crystal & space group & case & experimental value & functional & remark & result \\
\hline
Ag2HgS3SiTe & Cm & - & - & r²SCAN+rVV10 & - & net spin moment 0.0 μB/atom \\
Cs2S3Sn & C2/m & - & - & PBE0 & - & theoretical minimum direct energy gap 4.22 eV; theoretical E_gap with SO coupling 4.21 eV; crystal density 3.52 g/cm3; E_hull (compound itself excluded from the hull) -35 meV/atom \\
CuAlTe2 & I-42d & - & - & derived from a search for surface states (r²SCAN+rVV10) & may differ on a face or cut of like energy & surface-to-bulk band gap ratio (semilocal DFT) 62 % \\
tetragonal Na2S4SnZn & - & - & - & r2SCAN & - & hydrogenic donor ionization energy ED 100.6 meV; effective Bohr radius of a hydrogenic donor 9.6 Å; ε_static (point-charge screening) 7.6 \\
cuprostibite (dicopper antimonide) & - & - & Young's modulus = 101 GPa (intermetallic grain in 70Bi-20Sb-10Cu solder, nanoindentation) & PBEsol & - & rigidity modulus 41 GPa; Young's modulus (Y) 108 GPa \\
CrF48In8P7 & P1 & - & - & r2SCAN & - & atomic volume 15 Å^3/atom \\
Ga3Mn2(121) slab & P4/m & - & - & RPBE & on (121), next to Mn & Ea(H2(g) dissociative adsorption, RPBE) 0.27 eV; transition-state energy ETS for dissociative adsorption of H2 with the RPBE functional 0.27 eV; RPBE dissociative adsorption energy of H2 (adjacent fragments) -0.19 eV \\
Th7Te12 & P-6 & - & - & r²SCAN+rVV10 & - & theoretical E_gap 0.0 eV \\
omega-zirconium(11-20) slab & P6/mmm & slab: large & - & RPBE & - & ΔE_H (RPBE) -0.969 eV \\
Fe2O6W & Pbcn & double counting: following, kelvin: 600 & - & PBEsol+DMFT at 600 K, paramagnetic & - & PM-state E_gap (DMFT) 2.1 eV; largest persistent on-site moment along one axis in the paramagnetic DMFT solution 4.69 μB; highest DMFT-calculated instantaneous local moment along the quantization axis 4.72 μB \\
LaTa2Ge2 & I4/mmm & - & - & r2SCAN & - & ΔHf -0.6 eV atom⁻¹ \\
N2Zr3(013) slab & Fddd & - & - & r²SCAN+rVV10 & - & work function 3.2 eV \\